Crystal & System & Functional & Result \\
\hline
product complex of the gas-phase ligand exchange Pt(CH3)3Cp + Al(CH3)3 → Pt(CH3)4 + Al(CH3)2Cp & singlet state & ωB97X-D3(BJ) & Al–C distance (bond formed in the reaction) 2.06 Å; bond order (Mayer) of the Al–C bond formed on going from reactants to products 1.07 \\
protonolysis reaction Al(C2H5)2Cl(g) + HCl(g) → Al(C2H5)Cl2(g) + C2H6(g) & - & ωB97X-D3(BJ) & r(Al–C) of the reacting bond in the first reactant 1.95 Å; Al–C Mayer bond order in the first reactant (reacting bond) 1.06; q_Hirshfeld(Al) in the first reactant 0.56 e; bond distance d(H–Cl) (reactant 2, reacting bond) 1.28 Å; H–Cl Mayer bond order in the second reactant (reacting bond) 0.99 \\
protonolysis reaction Al(CH3O)2(CH3)(g) + CH3OH(g) → Al(CH3O)3(g) + CH4(g) & - & ωB97X-D3(BJ) & r(Al–C) of the reacting bond in the first reactant 1.94 Å; Al–C Mayer bond order in the first reactant (reacting bond) 1.12; q_Hirshfeld(Al) in the first reactant 0.66 e; bond distance d(H–O) (reactant 2, reacting bond) 0.96 Å; H–O Mayer bond order in the second reactant (reacting bond) 0.98 \\
gas-phase TS for protolytic formation of Al(CH3CH2O)(CH3)2 from Al(CH3)3 and CH3CH2OH with release of CH4 & singlet-state reaction & ωB97X-D3(BJ) & r(Al–C) for the bond being broken 2.14 Å; MBO(Al–C) for the breaking bond 0.66; r(H–O) for the bond being broken 1.19 Å; MBO(H–O) for the breaking bond 0.47; incipient Al–O bond distance 1.88 Å; BO_Mayer(Al–O) of the forming bond 0.60 \\